Computed values

Formula & Space group & Case & Theory & Remark & Result \\
\hline
tetragonal K$_2$TaNbO$_6$ & No. 99 & - & r2SCAN & doubtful & m$_h$* (harmonic average over directions) 1.496 m_0 \\
Sc3GaN4 & C2/m & on the lattice of Sc3InN4 & PBEsol & - & m$_h$* (harmonic average over directions) 0.446 m_0 \\
tetragonal Cs$_2$PbSnCl$_6$ & No. 123 & [110]–[001] shear strain: +0.75% & vdW-DF-cx & - & m$_h$* (harmonic average over directions) 0.154 m_0 \\
trigonal Cu$_2$InGaO$_4$ & No. 164 & - & PBE & doubtful & m$_h$* (harmonic average over directions) 3.175 m_0 \\
monoclinic InGa$_3$Al$_2$N$_6$ & No. 8 & - & WC & - & m$_h$* (harmonic average over directions) 0.581 m_0 \\
cubic Li$_3$SrAlTe$_4$ & No. 215 & (001) in-plane biaxial strain of -2% & LDA & - & m$_h$* (harmonic average over directions) 0.670 m_0; total energy per atom referenced to zero strain 3.732 meV per atom; mean in-plane stress σ$_∥$ (positive = tensile) -1.018 GPa \\
TlGeI3 & R3m & - & PBEsol & - & m$_h$* (harmonic average over directions) 0.074 m_0 \\
monoclinic GeSi$_3$O$_8$ & No. 5 & ε_[010] = -0.8%, uniaxial & r2SCAN & - & m$_h$* (harmonic average over directions) 2.420 m_0; total energy per atom referenced to zero strain 0.279 meV per atom; uniaxial stress σ (positive in tension) -0.389 GPa \\
trigonal Ga$_3$Al$_2$BN$_6$ & No. 156 & - & PBE & - & m$_h$* (harmonic average over directions) 0.623 m_0 \\
tetragonal Sr$_2$Hf$_2$O$_5$Te & No. 97 & pressure: 6 GPa & PBEsol & - & m$_h$* (harmonic average over directions) 0.327 m_0 \\
Ba2ScTaO6 & P4/mmm & - & PBEsol & doubtful & m$_h$* (harmonic average over directions) 1.634 m_0 \\
InGa3TeSe3 & P3m1 & - & PBE+D3(BJ) & doubtful: the gap is so narrow that the bands may be inverted & m$_h$* (harmonic average over directions) 0.105 m_0 \\
trigonal GaAlAs$_2$ & No. 156 & (0001) in-plane biaxial strain of +2.4% & LAK & - & m$_h$* (harmonic average over directions) 0.192 m_0; total energy per atom referenced to zero strain 14.08 meV per atom; mean in-plane stress σ$_∥$ (positive = tensile) 3.769 GPa \\
orthorhombic Ba$_2$ZrTiO$_6$ & No. 25 & pressure: 4 GPa & PBEsol & doubtful & m$_h$* (harmonic average over directions) 1.196 m_0 \\
rhombohedral CaSb$_2$TiS$_6$ & No. 146 & - & PBEsol & - & m$_h$* (harmonic average over directions) 0.540 m_0 \\
orthorhombic RbFeZr$_2$O$_6$ & No. 38 & - & r2SCAN & not the ground state & m$_h$* (harmonic average over directions) 1.846 m_0; maximum local spin moment 3.670 Bohr magnetons \\
W3MoS4Se4 & Pm & -1.5% uniaxial strain along [010] & PBE & - & m$_h$* (harmonic average over directions) 0.811 m_0 \\
bismuth tellurium iodide (BiTeI) & - & two-dimensional (2D) nanosheet & PW91 & - & m$_h$* (harmonic average over directions) 0.824 m_0; average in-plane Young's modulus of the sheet 25.08 N/m \\
orthorhombic lead zirconate titanate 50/50 (Pb$_2$ZrTiO$_6$) & No. 38 & (001) in-plane biaxial strain of -2.25% & PBE+U & doubtful & m$_h$* (harmonic average over directions) 0.638 m_0 \\
monoclinic LaYLu$_2$O$_6$ & No. 6 & ε_[100] = +1%, uniaxial & PBEsol & - & m$_h$* (harmonic average over directions) 1.065 m_0; total energy per atom referenced to zero strain 0.482 meV per atom; uniaxial stress σ (positive in tension) 1.274 GPa \\
tetragonal Yb$_2$SO & No. 123 & - & PBEsol & 4f levels left out & m$_h$* (harmonic average over directions) 0.472 m_0 \\
orthorhombic TiSnO$_4$ & No. 30 & ε_[010] = -1.6%, uniaxial & PBE & doubtful & m$_h$* (harmonic average over directions) 1.836 m_0 \\
orthorhombic La$_2$ScAl$_3$O$_9$ & No. 65 & - & PBEsol & - & m$_h$* (harmonic average over directions) 0.850 m_0 \\
cubic hafnium(IV) sulfide (HfS$_2$) & No. 227 & - & PBE & - & m$_h$* (harmonic average over directions) 0.480 m_0 \\
vacancy-ordered double perovskite cesium hexachlorotellurate(IV) & - & (001) in-plane biaxial strain of +1% & PBEsol & doubtful & m$_h$* (harmonic average over directions) 2.461 m_0 \\
zinc-blende hafnium(IV) carbide & - & uniaxial ε_[001] = +3%, ε$_⊥$ = 0 & GLLB-SC & doubtful & m$_h$* (harmonic average over directions) 0.791 m_0 \\
monoclinic YScAl$_4$N$_6$ & No. 8 & (001) in-plane biaxial strain of +0.75% & SCAN & - & m$_h$* (harmonic average over directions) 0.513 m_0 \\
orthorhombic tellurium(IV) fluoride (TeF$_4$) & No. 19 & - & GLLB-SC & - & m$_h$* (harmonic average over directions) 0.796 m_0 \\
tetragonal NaLi$_2$CuHfSe$_4$ & No. 111 & - & PBEsol & doubtful & m$_h$* (harmonic average over directions) 1.305 m_0 \\
monoclinic Hf$_2$TiS$_6$ & No. 12 & (001) in-plane biaxial strain of +2% & LAK & - & m$_h$* (harmonic average over directions) 0.770 m_0 \\
tetragonal ZnSnO$_2$ & No. 99 & - & LDA (VWN) & doubtful & m$_h$* (harmonic average over directions) 0.959 m_0 \\
W$_2$Se$_3$Te & - & two-dimensional (2D) nanosheet, +3.2% in-plane biaxial strain & r²SCAN+SOC & - & m$_h$* (harmonic average over directions) 0.279 m_0; total energy per atom referenced to zero strain 27.21 meV per atom; mean in-plane 2D stress (positive = tensile) 3.959 N/m \\